First-principles data

Compound & Symmetry & System & Theory & Result \\
\hline
Zr$_4$ZnCdC & P$\bar{1}$, triclinic & - & MACE-MPA-0 (machine-learned potential) & volume 19 A^3/atom \\
NiAg5In4 & C2/m & - & PBEsol & volume 20 A^3/atom \\
Mg$_2$GaVO$_6$ & R3, rhombohedral & - & LDA+U & conduction-band effective mass 1.27 m0 \\
C2Cl4N3P & Cmcm & +0.75% biaxial strain in the (010) plane & HISS & computed direct band gap 5.492 eV \\
Cu3Pt2Ni & P3m1 & - & SevenNet-l3i5 (machine-learned potential) & bulk modulus B$_0$ 215 GPa \\
In$_2$CS & I$\bar{4}$2d, tetragonal & - & WC & conduction-band effective mass 0.06 m0 \\
Ru$_2$MoNiAl$_4$ & P4mm, tetragonal & - & mTASK & DOS near E$_F$ (about ±0.2 eV) 0.506 states/eV per atom \\
ordered Sn$_{0.2}$Ge$_{0.8}$S$_{0.2}$Se$_{0.8}$ & R3m, rhombohedral & - & r²SCAN+rVV10 & lattice parameter along the a axis 3.936 Å; unit-cell edge length c 52.07 Å; density 5.398 g cm⁻³; ⟨d$_{NN}$⟩ 2.651 Å \\
YSc$_3$In$_2$N$_6$ & Amm2, orthorhombic & - & r2SCAN & ΔH$_f$ -1.4 eV atom⁻¹ \\
V$_3$HfCN$_3$ & P4/mmm, tetragonal & - & PBEsol & magnetic moment 0.0 μ_B/atom \\
Pb$_3$SiO$_5$ & I4/mcm, tetragonal & - & r2SCAN & volume 15 A^3/atom \\
Hf$_2$Pb$_2$C & R$\bar{3}$m, rhombohedral & - & LDA & ΔH$_f$ -0.5 eV atom⁻¹ \\
MgNi$_4$Ga$_3$ & R$\bar{3}$m, rhombohedral & at 2 gigapascals & r2SCAN & computed bandgap 0.0 eV \\
Ca2Cd3Cu2 & C2/m & - & vdW-DF3-opt2 & DOS near E$_F$ (about ±0.2 eV) 0.457 states/eV per atom \\
Ca3YPt4 & I4/mmm & -1.5% uniaxial strain along [001] & PBEsol & volume 20 A^3/atom \\
VPd2 & Immm & +1% biaxial strain in the (010) plane & HSE06 & computed bandgap 0.0 eV \\